When the (001) surface of Ba2NiO4 [I4/mmm] (19.3 Å film) is calculated with OFR2 (remark: doubtful: it includes the strain energy of another functional's geometry), the E<sub>surf</sub> is 0.4 J/m^2. We ran rev-vdW-DF2 on Sb substituting for As (9-fold site) in SrRh<sub>6</sub>As<sub>4</sub> [#187] (on 1 of 12 sublattice sites) and found that its density of states within about 0.4 eV of the Fermi energy is 0.506 states/eV per atom. When the neutral Al vacancy in La<sub>3</sub>AgAl<sub>3</sub>Ge<sub>2</sub> [#157] (supercell of 27 atoms) is calculated with HSE06 hybrid DFT, the density of states within about 0.4 eV of the Fermi energy is 0.366 states/eV per atom. When a (001) slab of scheelite-type erbium orthovanadate (film thickness 11.0 Å) is calculated with GGA-PBEsol, the magnetic moment per atom is 0.5 μB/atom. We ran GGA-PBEsol on Li substituting for Pd (next to 11 Ag and 1 Pd) in Pd<sub>3</sub>Ag<sub>13</sub> [#38] (on 1 of 6 sublattice sites) and found that its density of states within about 0.4 eV of the Fermi energy is 0.266 states/eV per atom. We ran r2SCAN-L on a sheet of Bi2Se2Te (remark: doubtful) and found that its ionization potential (IP) is 5.6 eV. We ran TPSSh on Nb substituting for Ta in TaAt<sub>4</sub> [#12] (x_Nb = 12.5%) and found that its calculated widest gap in the density of states around E<sub>F</sub> is 0.605 eV and its calculated gap between the highest occupied and lowest unoccupied levels is 0.605 eV. When Zr<sub>4</sub>CuAu<sub>3</sub>In<sub>4</sub> [#215] is calculated with GGA-PBEsol, the calculated bandgap energy is 0.0 eV. We ran MGGAC on a (001)-oriented film of Ti<sub>2</sub>Nb (thickness ≈ 13 Å, Zr substituted for the outermost Ti) and found that its electron work function is 3.3 eV. We ran GGA-PBEsol on the (010) surface of Fe3CoNi6 [P21/m] (8.0 Å film) and found that its magnetic moment per atom is 1.4 μB/atom. When Fr<sub>4</sub>TlBr<sub>5</sub> [#79] is calculated with HSE06 hybrid DFT, the calculated bandgap energy is 4.8 eV. We ran WC on the neutral Ga vacancy in YRu<sub>2</sub>Ga<sub>2</sub>B [#123] (24 atoms per supercell, pure elements as reference) (remark: doubtful: it includes the strain energy of another functional's geometry) and found that its E<sub>f</sub> is 2.6 eV.